unsupported (011) nanosheet comprising 8 cationic layers of orthorhombic Pca21-Hf0.5Zr0.5O2, polar axis along c, alternating Hf and Zr planes, 5 H2O adsorbed per 37 Å² surface cell on each side by one-shot HSE06 on r2SCAN+rVV10 orbitals and geometries (remark: the same calculation in r2SCAN+rVV10 missed its lab check; includes the effect of the field from its faces' net charge; rough, as the bare film leaves this phase) → binding energy per adsorbed H2O relative to the pristine film (negative for favorable binding) -0.783 eV
bare Rh(111), reaction AlMe2* → AlMe* + Me* (further dissociation; following AlMe3 → AlMe2* + Me*; the grafted Al is bonded to three Rh of the surface), 0.99 nm² cell by r2SCAN+rVV10 (remark: r2SCAN+rVV10's magnetism here may be an artefact) → zero-point energy correction to the activation energy -0.02 eV, zero-point vibrational contribution to the energy of reaction -0.02 eV
LaAu [Pnma, orthorhombic], r²SCAN geometry, b < c < a setting by PBEsol + Boltzmann transport with a constant mean free path (remark: not checked against measurements) → transverse orbital magnetoresistance ratio averaged over three axes for field times mean free path of 100 T nm 4.8 %, transverse orbital magnetoresistance ratio averaged over three axes for field times mean free path of 1000 T nm 110 %, longitudinal orbital magnetoresistance Δρ/ρ at Bℓ = 100 T nm, averaged over three axes 2.0 %, longitudinal orbital magnetoresistance Δρ/ρ at Bℓ = 1000 T nm, averaged over three axes 29 %
amorphous SiO2 with 4.1 OH per nm², Si atom (in a molecule with no bond to the surface; bonded to H and 3 N) of intact adsorbed SiH(NMe2)3, coverage 0.69 per nm² by HSE06 ΔSCF on r2SCAN+rVV10 geometries (remark: its lab check passed, but had no case like this; one small patch, and a learned potential made the glass; the surface is metastable, as it has a lower form) → Si 2p3/2 binding energy (referenced to the vacuum level of the adsorbate-free surface, calibrated to one measured line) 106.79 eV, silicon 2p3/2 core-electron binding energy shift (ΔCEBE) from the same level in the substrate -2.12 eV
KTaO3 (perovskite), (001) thin film at a biaxial misfit strain of +3%, Amm2 symmetry, a ≤ b in pseudocubic notation by LDA (remark: not checked against measurements; the cell is polar, so this may be a frozen ferroelectric's response; the soft mode is very sensitive to the pseudopotentials) → polarization P from ionic displacements and formal charges 24.8 μC/cm2
reaction Ru(EtCp)(dmpd)* + H* → Ru(EtCp)* + Hdmpd* on Ru(0001) precovered with 10.1 H per nm², 1.59 nm² cell, Hdmpd: 2,4-dimethyl-1,3-pentadiene, dmpd: 2,4-dimethylpentadienyl by harmonic transition-state theory on rev-vdW-DF2 (remark: this method missed its lab check on clean surfaces' barriers; the barrier may be too high, as the path starts above the reactants' lowest state; the search may have missed a lower arrangement of the layer; the path may rise further; only an estimate, as no saddle converged; may be too fast, as any rise to the separated fragments isn't counted) → log10 k_fwd (s⁻¹ per site, unit coverages) at 200 °C -0.4, log10 k_fwd (s⁻¹ per site, unit coverages) at 300 °C 2.1, log10 k_fwd (s⁻¹ per site, unit coverages) at 400 °C 3.8
Mo(NtBu)2(NMe2)2 adsorbed on TiN(111), with a full layer of O in the places of the next N, not dissociated, surface concentration 0.68E14 cm-2 by r2SCAN+rVV10 (remark: an idealized termination; a bond of the surface opens) → surface distortion energy 1.47 eV, molecular deformation energy on adsorption 0.51 eV, E_int between the deformed adsorbate and surface -3.94 eV, E_ads,nl (nonlocal dispersion part of the adsorption energy) -0.80 eV
gas-phase dissociative electron attachment e⁻ + pyrrolidine → NC4H8 + H⁻ by B2GP-PLYP-D3(BJ)//ωB97X-D3(BJ) (remark: not checked against measurements) → thermochemical threshold E_th(0 K) 3.26 eV
WCl6 adsorbed on silicon (100)-(2×1) terminated with one Cl per dimer atom, not dissociated, surface concentration 0.85E14 cm-2 by rev-vdW-DF2//r2SCAN+rVV10 (remark: not checked against measurements) → adsorption energy, defined as E(adsorbate/surface) − E(surface) − E(free adsorbate) -0.32 eV
4H-SiC (P63mc) doped with indium to 1.0×10²¹ cm⁻³ (2.08% of the carbon sites), neutral dopant in a periodic supercell, hexagonal site with 4 Si neighbors, undoped r2SCAN lattice parameters, 3m site symmetry, without SOC by r2SCAN (remark: not checked against measurements; another form is close in energy, and other methods may prefer it) → valence-band shift ΔE_v relative to the undoped crystal, aligned at the host cores -0.176 eV, remaining spectral weight at the top of the valence band 78 %, proportion of the VBM wavefunction residing on In 1.5 %, valence band edge spin splitting (minority minus majority) 0.019 eV, change in CBM energy due to doping, with the host atom cores as reference 0.018 eV, CBM spectral weight 92 %
gaseous N,N'-di-tert-butylacetamidine (HtBu-amd), C atom (bonded to 2 N and C), isolated molecular species by r2SCAN ΔSCF on r2SCAN+rVV10 geometries → C 1s binding energy (referenced to the vacuum level, calibrated to one measured line) 291.88 eV, C 1s chemical shift referenced to the carbon atom bonded to 4 H in the free CH4 molecule 1.04 eV, initial-state part of BE(C 1s) − BE(1s of C bonded to 4 H in CH4 gas) 2.32 eV, core-hole screening part of the C 1s CLS relative to C coordinated to 4 H in an isolated CH4 molecule -1.28 eV
titanium disilicide (TiSi2) [Fddd, orthorhombic], freestanding (111) thin film (t = 1.98 nm), [1-10] transport at 300 K, thickness of 32 atomic layers, both outermost layers Si, each 0.28 Å from the subsurface Si layer as cut, lattice parameters ordered a < b < c by PBEsol on rescaled r2SCAN geometries (remark: not checked against measurements; partly reconstructed from the ideal cut) → ballistic conductance per unit width G/W 11.2 G₀/nm, ballistic Landauer conductance per cross-sectional area G/A 0.440 ×10¹⁵ S/m², ratio of ballistic conductance per cross-sectional area to that of the bulk 0.705, electrical conductivity normalized to the bulk value for the same constant relaxation time 0.374
amorphous 4:2:3 indium-gallium-zinc oxide, O atom (bonded to 2 In and 2 Zn at 2.02 to 2.21 Å), sample 3, generated by quenching, no defect introduced by r2SCAN with semicore states (remark: such values missed their lab check; a learned potential made the glass) → ¹⁷O QCC (C_Q) 1.58 MHz
clean AlN(000-1)-2×2 with Al adatoms, reaction GaCl(g) → GaCl* (adsorption of a growth species), 1.00 nm² cell by ωB97M-V//r2SCAN+rVV10 (remark: not checked against measurements; a bond of the slab itself opens) → energy change on adsorption ΔE -1.40 eV
SrSn3 [R-3m], r2SCAN structure by r2SCAN + Boltzmann transport with a constant mean free path (remark: not checked against measurements) → transverse orbital magnetoresistance ratio averaged over three axes for field times mean free path of 100 T nm 4.6 %, transverse orbital magnetoresistance ratio averaged over three axes for field times mean free path of 1000 T nm 78 %, longitudinal orbital magnetoresistance Δρ/ρ at Bℓ = 100 T nm, averaged over three axes 2.3 %, longitudinal orbital magnetoresistance Δρ/ρ at Bℓ = 1000 T nm, averaged over three axes 32 %
bixbyite yttria, interstitial N (N_i) by r2SCAN → nearest-neighbor N-O distance (charge state +3) 1.30 Å, nearest-neighbor N-O distance (charge state +2) 1.37 Å, nearest-neighbor N-O distance (charge state -1) 1.48 Å